AuAg9Bi2 (Cmmm); PET-MAD-S 1.6 (machine-learned potential); cell volume per atom: 19 Å³ per atom
Al3Ga2As2SbP2 (Cm); PET-OMAD-S (machine-learned potential); cell volume per atom: 23 Å³ per atom
SnGe2Si21 (Cm); GFN1-xTB (tight binding); cell volume per atom: 23 Å³ per atom
As2Se3, neutral missing Se atom (site 1 of 3) in a sheet, 30-atom cell, As-rich; GGA-PBE; defect formation enthalpy ΔH_f: 0.8 eV
fcc Co(001) surface, 3.5 Å film; PW91; magnetic moment per atom: 1.8 μ_B/atom
In (Im-3m); GGA-PBEsol; lattice constant a: 3.722 angstrom; volumetric mass density: 7.394 g cm⁻³; ⟨d_NN⟩: 3.224 angstrom; minimum nearest-neighbour distance: 3.224 angstrom [experimental value: In (face-centred tetragonal, I4/mmm): density = 7.31 g/cm³ (293 K)]
V2B3 (Cmcm), (001) surface, 8.9 Å film; r²SCAN (remark: doubtful: it includes the strain energy of another functional's geometry); specific surface energy: 3.7 J m-2
TiSi2C3 (P3m1), Hf substituting for Ti (site 1 of 2), 1 in 8; PET-OMat-S (machine-learned potential); substitutional energy: 0.3 eV
cubic perovskite TiSrO3, vanadium dopant on a Ti site, 25% V; HSEsol; theoretical largest E_g near the Fermi energy: 1.988 eV; theoretical gap between the highest occupied and lowest unoccupied levels: 0.000 eV; total spin moment m_s of the cell: 1 μB; maximum site-projected spin moment: 0.856 μB [experimental value: undoped TiSrO3 (Pm-3m): band gap = 3.2 eV (298 K)]
PbSn3F8 (Pm-3m); GGA-PBE; m_h* (harmonic average over directions): 2.968 m_e
Al4As3P (Cm); PET-OMat-S (machine-learned potential); polycrystalline longitudinal elastic wave velocity v_l: 6.135 km/s; transverse acoustic velocity v_T in polycrystalline form: 3.551 km/s; elastic-constant Debye temperature T_D: 413.6 K
AlInMgO4 (R3m); PBE+D3(BJ); theoretical largest E_g near the Fermi energy: 2.679 eV; theoretical gap between the highest occupied and lowest unoccupied levels: 2.679 eV
TaTi3Si8 (Cm), Hf dopant on a Ti site (site 1 of 2), 1 in 6; GGA-PBEsol; DOS within ~0.4 eV of E_F: 0.338 states/eV per atom
ZnCdTe2(11-20) surface (P3m1), 4.4 Å film; GGA-PBEsol; conduction band minimum below the vacuum level: 3.1 eV
Ni2B (I4/mcm), C dopant on a B site, 1 in 8; WC; DOS within ~0.4 eV of E_F: 0.658 states/eV per atom
Sn2CdZn3O8 (Pm); GGA-PBEsol; mean nearest-neighbour (NN) distance of cadmium for a coordination number of 6: 2.400 angstrom; mean nearest-neighbour (NN) distance of zinc for a coordination number of 6: 2.300 angstrom